Relaxed structures from a DFT study of Ir(EtCp)(CO)2 adsorbed on Ir(111) precovered with 7.4 O per nm²

They can include metastable forms and reference structures, such as a clean host or a free molecule. Learned potentials proposed many of the starting structures, and made any amorphous part.

A slab (C9H9Ir151O14), relaxed in rev-vdW-DF2 with the first 100 atoms held:
183
Lattice="13.643 0 0 -6.8215 11.8152 0 0 0 32.5" pbc="T T F"
Ir 1.364 0.788 6
Ir 4.093 0.788 6
Ir 6.821 0.788 6
Ir 9.55 0.788 6
Ir 12.279 0.788 6
Ir 0 3.151 6
Ir 2.729 3.151 6
Ir 5.457 3.151 6
Ir 8.186 3.151 6
Ir 10.914 3.151 6
Ir -1.364 5.514 6
Ir 1.364 5.514 6
Ir 4.093 5.514 6
Ir 6.822 5.514 6
Ir 9.55 5.514 6
Ir -2.729 7.877 6
Ir 0 7.877 6
Ir 2.729 7.877 6
Ir 5.457 7.877 6
Ir 8.186 7.877 6
Ir -4.093 10.24 6
Ir -1.364 10.24 6
Ir 1.364 10.24 6
Ir 4.093 10.24 6
Ir 6.822 10.24 6
Ir 0 0 8.228
Ir 2.729 0 8.228
Ir 5.457 0 8.228
Ir 8.186 0 8.228
Ir 10.914 0 8.228
Ir -1.364 2.363 8.228
Ir 1.364 2.363 8.228
Ir 4.093 2.363 8.228
Ir 6.822 2.363 8.228
Ir 9.55 2.363 8.228
Ir -2.729 4.726 8.228
Ir 0 4.726 8.228
Ir 2.729 4.726 8.228
Ir 5.457 4.726 8.228
Ir 8.186 4.726 8.228
Ir -4.093 7.089 8.228
Ir -1.364 7.089 8.228
Ir 1.364 7.089 8.228
Ir 4.093 7.089 8.228
Ir 6.821 7.089 8.228
Ir -5.457 9.452 8.228
Ir -2.729 9.452 8.228
Ir 0 9.452 8.228
Ir 2.729 9.452 8.228
Ir 5.457 9.452 8.228
Ir 0 1.575 10.456
Ir 2.729 1.575 10.456
Ir 5.457 1.575 10.456
Ir 8.186 1.575 10.456
Ir 10.914 1.575 10.456
Ir -1.364 3.938 10.456
Ir 1.364 3.938 10.456
Ir 4.093 3.938 10.456
Ir 6.822 3.938 10.456
Ir 9.55 3.938 10.456
Ir -2.729 6.301 10.456
Ir 0 6.301 10.456
Ir 2.729 6.301 10.456
Ir 5.457 6.301 10.456
Ir 8.186 6.301 10.456
Ir -4.093 8.665 10.456
Ir -1.364 8.665 10.456
Ir 1.364 8.665 10.456
Ir 4.093 8.665 10.456
Ir 6.821 8.665 10.456
Ir -5.457 11.027 10.456
Ir -2.729 11.027 10.456
Ir 0 11.027 10.456
Ir 2.729 11.027 10.456
Ir 5.457 11.027 10.456
Ir 1.364 0.788 12.684
Ir 4.093 0.788 12.684
Ir 6.821 0.788 12.684
Ir 9.55 0.788 12.684
Ir 12.279 0.788 12.684
Ir 0 3.151 12.684
Ir 2.729 3.151 12.684
Ir 5.457 3.151 12.684
Ir 8.186 3.151 12.684
Ir 10.914 3.151 12.684
Ir -1.364 5.514 12.684
Ir 1.364 5.514 12.684
Ir 4.093 5.514 12.684
Ir 6.822 5.514 12.684
Ir 9.55 5.514 12.684
Ir -2.729 7.877 12.684
Ir 0 7.877 12.684
Ir 2.729 7.877 12.684
Ir 5.457 7.877 12.684
Ir 8.186 7.877 12.684
Ir -4.093 10.24 12.684
Ir -1.364 10.24 12.684
Ir 1.364 10.24 12.684
Ir 4.093 10.24 12.684
Ir 6.822 10.24 12.684
Ir 5.463 0.003 14.873
Ir 8.185 0.004 14.938
Ir 10.913 0.003 14.863
Ir 13.631 0.001 14.911
Ir 12.278 2.348 14.916
Ir 1.373 2.371 14.92
Ir 4.082 2.355 14.903
Ir 6.827 2.367 14.942
Ir 9.553 2.369 14.871
Ir -2.728 4.727 14.917
Ir -0.01 4.726 14.866
Ir 2.715 4.738 14.923
Ir 5.461 4.717 14.898
Ir 8.189 4.741 14.9
Ir -1.361 7.098 14.919
Ir 1.358 7.093 14.864
Ir 4.081 7.087 14.936
Ir 6.818 7.092 14.864
Ir 9.538 7.083 14.901
Ir 0 9.442 14.915
Ir 5.459 9.434 14.918
Ir -5.447 9.467 14.916
Ir -2.736 9.454 14.924
Ir 2.727 9.472 14.898
Ir -4.08 11.812 14.892
Ir 5.466 1.597 17.124
Ir 10.917 1.573 17.13
Ir -1.444 3.936 17.12
Ir 4.077 3.932 17.066
Ir 9.604 3.986 17.144
Ir -2.704 6.215 17.132
Ir -0.01 6.301 17.13
Ir 5.432 6.289 17.117
Ir 1.363 8.665 17.126
Ir 6.828 8.676 17.103
Ir -5.458 11.024 17.101
Ir 0.033 11.009 17.118
Ir 5.475 11.009 17.099
Ir -0.091 1.502 17.172
Ir 8.115 1.53 17.209
Ir 2.736 1.621 17.181
Ir 1.395 3.932 17.188
Ir 6.753 3.919 17.171
Ir 2.77 6.269 17.201
Ir 8.195 6.296 17.201
Ir -1.269 8.614 17.167
Ir 4.188 8.615 17.19
Ir -4.121 8.735 17.186
Ir -2.741 11.001 17.207
Ir 2.69 11.013 17.195
O 1.335 0.729 18.447
O -0.085 3.158 18.406
O 8.245 3.191 18.406
O -2.715 7.795 18.396
O 2.709 7.902 18.431
O 4.155 10.248 18.432
O 4.154 0.831 18.455
O 9.585 0.825 18.454
O 1.314 5.544 18.457
O 6.733 5.517 18.46
O 8.126 7.936 18.474
O -1.274 10.236 18.455
H -1.866 4.436 19.959
H 9.245 5.381 20.091
O 0.104 8.064 20.513
H 0.393 3.961 20.648
C -2.398 4.695 20.873
C 9.903 5.187 20.934
C -0.826 7.572 20.996
C 0.598 4.263 21.685
H 0.814 5.341 21.693
Ir -2.325 6.769 21.765
H 1.502 3.728 22.011
C -1.885 4.539 22.214
C 9.607 5.422 22.315
C -2.866 8.414 22.453
H -0.717 2.837 22.634
C -0.574 3.935 22.611
H 8.67 5.813 22.703
O -3.219 9.42 22.899
C 10.736 4.997 23.1
H -0.344 4.237 23.646
H -2.832 5.03 24.184

A slab (C9H9Ir151O14), relaxed in rev-vdW-DF2 with the first 100 atoms held:
183
Lattice="13.643 0 0 -6.8215 11.8152 0 0 0 32.5" pbc="T T F"
Ir 1.364 0.788 6
Ir 4.093 0.788 6
Ir 6.821 0.788 6
Ir 9.55 0.788 6
Ir 12.279 0.788 6
Ir 0 3.151 6
Ir 2.729 3.151 6
Ir 5.457 3.151 6
Ir 8.186 3.151 6
Ir 10.914 3.151 6
Ir -1.364 5.514 6
Ir 1.364 5.514 6
Ir 4.093 5.514 6
Ir 6.822 5.514 6
Ir 9.55 5.514 6
Ir -2.729 7.877 6
Ir 0 7.877 6
Ir 2.729 7.877 6
Ir 5.457 7.877 6
Ir 8.186 7.877 6
Ir -4.093 10.24 6
Ir -1.364 10.24 6
Ir 1.364 10.24 6
Ir 4.093 10.24 6
Ir 6.822 10.24 6
Ir 0 0 8.228
Ir 2.729 0 8.228
Ir 5.457 0 8.228
Ir 8.186 0 8.228
Ir 10.914 0 8.228
Ir -1.364 2.363 8.228
Ir 1.364 2.363 8.228
Ir 4.093 2.363 8.228
Ir 6.822 2.363 8.228
Ir 9.55 2.363 8.228
Ir -2.729 4.726 8.228
Ir 0 4.726 8.228
Ir 2.729 4.726 8.228
Ir 5.457 4.726 8.228
Ir 8.186 4.726 8.228
Ir -4.093 7.089 8.228
Ir -1.364 7.089 8.228
Ir 1.364 7.089 8.228
Ir 4.093 7.089 8.228
Ir 6.821 7.089 8.228
Ir -5.457 9.452 8.228
Ir -2.729 9.452 8.228
Ir 0 9.452 8.228
Ir 2.729 9.452 8.228
Ir 5.457 9.452 8.228
Ir 0 1.575 10.456
Ir 2.729 1.575 10.456
Ir 5.457 1.575 10.456
Ir 8.186 1.575 10.456
Ir 10.914 1.575 10.456
Ir -1.364 3.938 10.456
Ir 1.364 3.938 10.456
Ir 4.093 3.938 10.456
Ir 6.822 3.938 10.456
Ir 9.55 3.938 10.456
Ir -2.729 6.301 10.456
Ir 0 6.301 10.456
Ir 2.729 6.301 10.456
Ir 5.457 6.301 10.456
Ir 8.186 6.301 10.456
Ir -4.093 8.665 10.456
Ir -1.364 8.665 10.456
Ir 1.364 8.665 10.456
Ir 4.093 8.665 10.456
Ir 6.821 8.665 10.456
Ir -5.457 11.027 10.456
Ir -2.729 11.027 10.456
Ir 0 11.027 10.456
Ir 2.729 11.027 10.456
Ir 5.457 11.027 10.456
Ir 1.364 0.788 12.684
Ir 4.093 0.788 12.684
Ir 6.821 0.788 12.684
Ir 9.55 0.788 12.684
Ir 12.279 0.788 12.684
Ir 0 3.151 12.684
Ir 2.729 3.151 12.684
Ir 5.457 3.151 12.684
Ir 8.186 3.151 12.684
Ir 10.914 3.151 12.684
Ir -1.364 5.514 12.684
Ir 1.364 5.514 12.684
Ir 4.093 5.514 12.684
Ir 6.822 5.514 12.684
Ir 9.55 5.514 12.684
Ir -2.729 7.877 12.684
Ir 0 7.877 12.684
Ir 2.729 7.877 12.684
Ir 5.457 7.877 12.684
Ir 8.186 7.877 12.684
Ir -4.093 10.24 12.684
Ir -1.364 10.24 12.684
Ir 1.364 10.24 12.684
Ir 4.093 10.24 12.684
Ir 6.822 10.24 12.684
Ir 5.451 0.013 14.899
Ir 10.921 0.011 14.911
Ir 12.282 2.349 14.912
Ir 1.37 2.377 14.917
Ir 4.08 2.37 14.917
Ir 6.821 2.353 14.912
Ir 9.548 2.386 14.89
Ir -2.729 4.735 14.865
Ir -0.013 4.727 14.911
Ir 2.744 4.723 14.893
Ir 5.462 4.733 14.873
Ir 8.186 4.733 14.94
Ir -4.087 7.099 14.87
Ir 1.371 7.083 14.891
Ir 4.08 7.097 14.922
Ir 6.828 7.089 14.936
Ir -2.721 9.448 14.934
Ir -0.013 9.448 14.889
Ir 5.466 9.439 14.891
Ir -5.456 9.467 14.9
Ir 2.717 9.459 14.903
Ir -4.113 11.81 14.897
Ir 1.375 11.807 14.897
Ir 6.803 11.808 14.891
Ir -1.359 7.098 14.96
Ir -0.018 1.588 17.104
Ir 8.165 1.562 17.102
Ir -1.359 3.928 17.09
Ir 1.357 3.932 17.104
Ir 6.85 3.913 17.111
Ir -2.725 6.304 17.127
Ir 5.455 6.339 17.115
Ir -4.055 8.714 17.142
Ir 1.367 8.68 17.114
Ir 4.043 8.651 17.094
Ir -2.742 10.971 17.114
Ir -0.014 11.026 17.058
Ir 5.516 1.541 17.152
Ir 10.973 1.557 17.179
Ir 2.695 1.65 17.187
Ir 4.076 3.911 17.214
Ir 9.503 3.918 17.193
Ir -0.067 6.217 17.159
Ir 2.729 6.347 17.182
Ir 8.104 6.256 17.206
Ir 6.777 8.619 17.17
Ir -5.451 11.039 17.165
Ir 2.642 10.971 17.164
Ir 5.409 11.059 17.186
Ir -1.483 8.708 17.329
O 4.101 0.717 18.414
O 9.484 0.796 18.424
O 10.966 3.176 18.45
O 0.041 7.88 18.388
O 8.248 7.897 18.431
O 6.791 10.218 18.424
O 1.292 0.857 18.466
O 5.55 3.15 18.461
O 1.353 5.449 18.466
O 9.564 5.549 18.452
O 4.153 5.562 18.456
O 4.028 10.156 18.462
H -0.944 5.396 19.629
O -0.195 11.376 19.991
H -2.632 5.2 20.136
C -0.877 10.448 20.095
C -3.532 9.853 20.345
O -4.542 10.402 20.394
C -1.612 5.377 20.502
Ir -1.894 8.976 20.628
H -1.259 3.275 20.879
H 0.594 7.301 20.988
C -1.547 6.677 21.216
C -1.185 4.225 21.428
C -0.378 7.471 21.447
H -0.147 4.348 21.768
H -3.636 6.927 21.984
C -2.607 7.281 21.967
H -1.836 4.162 22.313
C -0.682 8.457 22.454
C -2.063 8.34 22.784
H 0.013 9.186 22.864
H -2.61 8.955 23.493
